Calculated properties

Within r²SCAN ΔSCF on HSE06 geometries, an O atom (bonded to 2 Si at 1.62 to 1.64 Å with an angle of 149°; 2.0 Å from the defect's centre; at the Si/SiO2 interface at the channel's lower face) at a Si dangling bond (backed by two Si and one O) with added F (charge 0; 0.1 Å into the amorphous SiO2 from the Si/SiO2 interface at the channel's lower face) in a stack of HfO$_{2}$ on SiO$_{2}$/Si(001) (remark: atoms' shifts narrowly missed their lab check; one small model of the interface) is found to have a shift in the oxygen 1s binding energy from its average in the interior of the amorphous SiO$_{2}$ on the channel's upper face in the structure without the defect of -1.02 eV.
Within LAK ΔSCF on r²SCAN geometries, an O atom (neighbours Ga at 1.88 Å (which has 5 O), Zn at 2.07 Å (5 O), In at 2.08 Å (5 O), Zn at 2.27 Å (5 O); 3.16 Å from the defect) at an O vacancy (charge +2; the missing O was bonded to 3 In; nearest metals In at 2.5 Å, In at 2.6 Å, In at 3.0 Å, Zn at 3.2 Å and Zn at 3.4 Å) in amorphous indium gallium zinc oxide with an atomic ratio of In:Ga:Zn = 3:1:2 (remark: not checked against measurements; a learned potential made the glass; without the cell's charged background, about 0.2 eV higher per unit of positive charge) is found to have an E$_{B}$(O 1s) − ⟨E$_{B}$(O 1s, defect-free film)⟩ of 0.07 eV.
Within r²SCAN ΔSCF on HSE06 geometries, an O atom (bonded to 2 Hf at 1.90 to 1.94 Å with an angle of 137°; 2.7 Å from the defect's centre; 0.9 Å into the monoclinic HfO2 from the interface) at an O vacancy (charge 0; 3.5 Å into the monoclinic HfO2 from the interface) in a stack of interface model of monoclinic HfO$_{2}$(001) on a-SiO$_{2}$ (remark: atoms' shifts narrowly missed their lab check; one small model of the interface) is found to have an O 1s XPS peak shift on the binding-energy scale, measured from the mean position inside the defect-free monoclinic-phase HfO$_{2}$ of -0.47 eV.
Within HSE06 ΔSCF on r²SCAN geometries, substitutional nitrogen on the oxygen site neighboring substitutional strontium on the lanthanum site in rhombohedral LAO (R$\bar{3}$c) (charge +2, atom: O with 1 N at 1.46 Å, 1 Al at 1.97 Å, 3 La at 2.60 to 3.10 Å and 1 Sr at 2.74 Å, 1.5 Å from the defect) (remark: such values missed their lab check) is found to have an O 1s core-level shift relative to the perfect crystal of 2.66 eV.
An O atom (bonded to 1 H at 0.98 Å, 1 Ga at 1.87 Å, 1 Zn at 2.22 Å and 1 In at 2.30 Å; bonded to the added H; 2.3 Å into the amorphous InGaZn4O7 from the interface) at a Zn vacancy with added H (charge +2; spin moment 1 μB; 2.5 Å into the amorphous InGaZn4O7 from the interface) in a stack of a-HfO$_{2}$ on a-InGaZn$_{4}$O$_{7}$ was studied in r²SCAN ΔSCF on HSE06 geometries (remark: atoms' shifts narrowly missed their lab check; one small model of the interface; the mean of any spin-split line; includes a wider rearrangement of the stack; atoms move off their sites; the passivant doesn't stay bonded at the defect), where its oxygen 1s binding energy minus its average over the interior of the amorphous InGaZn$_{4}$O$_{7}$ lacking the defect equals 1.39 eV.
An O atom (in CO; bonded to C; O-C 1.21 Å) of the adsorbed product of the step Co(C5H5)(CO)* → Co(C5H5)* + CO* (earlier: CoCp(CO)2 dissociates at its bond to CO) on adsorbate-free Al(111) (adsorbed at an areal density of 0.91/nm²) was studied in RPBE ΔSCF on r²SCAN+rVV10 geometries (remark: not checked against measurements; the product may have lower forms), where its ΔE$_{B}$(O 1s) + Φ(adsorbate-free surface), relative to gaseous (C5H5)Co(CO)2, O bonded to C equals -4.70 eV.
An O atom (neighbours Ga at 1.85 Å (which has 4 O), Ga at 1.91 Å (4 O), Ga at 1.96 Å (4 O); 2.23 Å from the defect) at an O vacancy (charge +2; the missing O was bonded to 3 Ga; nearest metals Ga at 1.8 Å, Ga at 2.3 Å, Ga at 2.4 Å, Ga at 2.5 Å and In at 3.5 Å) in amorphous In-Ga oxide (In:Ga = 1:5) was studied in HSE06 ΔSCF on r²SCAN geometries (remark: not checked against measurements; a learned potential made the glass; without the cell's charged background, about 0.2 eV higher per unit of positive charge), where its E$_{B}$(O 1s) − ⟨E$_{B}$(O 1s, defect-free film)⟩ equals 1.21 eV.
An O atom (bonded to 1 Zn at 1.88 Å, 1 Ga at 1.92 Å and 1 In at 2.05 Å; 1.7 Å from the defect's centre; 5.9 Å into the amorphous In3GaZn2O8 from the interface) at an O vacancy (charge +2; 6.8 Å into the amorphous In3GaZn2O8 from the interface) in a stack of a-Al$_{2}$O$_{3}$ on a-In$_{3}$GaZn$_{2}$O$_{8}$ was studied in r²SCAN ΔSCF on HSE06 geometries (remark: atoms' shifts narrowly missed their lab check; one small model of the interface; includes a wider rearrangement of the stack; an unsure alignment), where its ΔBE (O 1s, same atom, with defect minus without) equals -0.27 eV.
An O atom (bonded to 1 Si at 1.59 Å and 1 Hf at 2.01 Å with an angle of 160°; 0.1 Å into the amorphous HfO2 from the SiO2/HfO2 interface nearest the channel's lower face) in a stack of HfO$_{2}$/SiO$_{2}$/Si$_{0.5}$Ge$_{0.5}$(001) (channel strained to Si) was studied in r²SCAN ΔSCF on HSE06 geometries (remark: atoms' shifts narrowly missed their lab check; one small model of the interface; the alloy is an ordered stand-in; includes this model's interface dipole), where its O 1s binding energy minus its mean inside the amorphous SiO$_{2}$ on the top side of the channel equals -1.03 eV.
An O atom (bonded to 1 H at 0.97 Å, 2 Zn at 1.97 to 2.00 Å and 1 In at 2.44 Å; bonded to the added H; 1.1 Å into the amorphous InGaZnO4 from the interface) at an O vacancy with added H (charge +3; 0.3 Å into the amorphous InGaZnO4 from the interface) in a stack of amorphous SiO2 on amorphous InGaZnO4 (model 2) was studied in HSE06 ΔSCF (remark: atoms' shifts narrowly missed their lab check; one small model of the interface; includes a wider rearrangement of the stack; atoms move off their sites; the passivant doesn't stay bonded at the defect), where its oxygen 1s binding energy minus its average over the interior of the amorphous InGaZnO$_{4}$ lacking the defect equals 3.05 eV.
An O atom (in C4H10GaO; bonded to C and Ga, and to Ga of the surface; accepting an H bond from O) of the adsorbed product of the step O-GaEt2* + N2O → O-GaEt(OEt)* + N2 (earlier: GaEt3 binds at O-H and loses Et as C2H6) on hydroxylated β-Ga$_{2}$O$_{3}$(010) at a terminal OH coverage of 5.8 nm⁻² and a bridging OH coverage of 5.8 nm⁻² (adsorbed at an areal density of 0.73/nm²) was studied in HSE06 ΔSCF on r²SCAN+rVV10 geometries (remark: not checked against measurements; the product may have lower forms), where its ΔBE(O 1s) vs. O bonded to N in N$_{2}$O(g) equals -4.81 eV.
Within LAK ΔSCF on r²SCAN geometries, an O atom (neighbours Zn at 1.91 Å (which has 3 O), In at 2.09 Å (5 O), In at 2.10 Å (6 O); 3.07 Å from the defect) at an O vacancy with one H 3.0 Å away (charge -1; as H on metal; the missing O was bonded to 2 Ga and 1 Zn; the metals nearest to the vacant site are Zn at 1.8 Å, In at 2.0 Å, In at 2.5 Å, Ga at 3.3 Å and Ga at 3.5 Å) in amorphous indium gallium zinc oxide with an atomic ratio of In:Ga:Zn = 2:3:1 (remark: not checked against measurements; a learned potential made the glass; metals trap two of the electrons, and in HSE06 such forms are almost never as stable as charge +1; includes a lasting rearrangement of the glass; without the cell's charged background, about 0.2 eV higher per unit of positive charge) is found to have an E$_{B}$(O 1s) − ⟨E$_{B}$(O 1s, defect-free film)⟩ of -1.15 eV.
Within PBEsol ΔSCF on r²SCAN geometries, Ge on La's site next to a vacancy of O in hexagonal La2O3 (P-3m1) (charge +1, on the O site with 4 La at 2.37 to 2.45 Å, atom: O with 5 La at 2.41 to 2.77 Å, 3.5 Å from the defect) (remark: such values missed their lab check) is found to have an O 1s core-level shift relative to the same site in the perfect crystal of -0.14 eV and a ΔE$_{B}$(O 1s) relative to the perfect-crystal O site average of -0.40 eV.
Within HSE06 ΔSCF, an O atom (bonded to 1 Si at 1.61 Å, 1 Hf at 2.17 Å and 1 Zr at 2.35 Å; 4.1 Å from the defect's centre; 0.1 Å into the amorphous SiO2 from the interface) at an O vacancy (charge +2; 3.0 Å into the orthorhombic Hf0.5Zr0.5O2 from the interface) in a stack of o-Hf$_{0.5}$Zr$_{0.5}$O$_{2}$(100) on a-SiO$_{2}$ (remark: atoms' shifts narrowly missed their lab check; one small model of the interface; the alloy is an ordered stand-in) is found to have a ΔBE (O 1s, same atom, with defect minus without) of 1.35 eV.
Within RPBE ΔSCF on r²SCAN+rVV10 geometries, an O atom (in OH; bonded to H, and to 2 Pt of the surface; donating an H bond to O) of reacted H2O2 (split into 2 × OH (on Pt)) on adsorbate-free Pt(111) (adsorbed at an areal density of 0.94/nm²) (remark: not checked against measurements; other products may be lower) is found to have an O 1s core-level shift relative to O bonded to H and O in gas-phase H$_{2}$O$_{2}$ (adsorbate-free surface's work function added) of -5.38 eV.
An O atom (neighbours Ga at 1.88 Å (which has 5 O), Zn at 1.95 Å (4 O), Zn at 2.00 Å (4 O), In at 2.42 Å (6 O)) in amorphous indium gallium zinc oxide with an atomic ratio of In:Ga:Zn = 1:4:1 (no defects, quench #3) was studied in r²SCAN ΔSCF (remark: not checked against measurements; a learned potential made the glass), where its E$_{B}$(O 1s) − ⟨E$_{B}$(O 1s, defect-free film)⟩ equals -0.52 eV.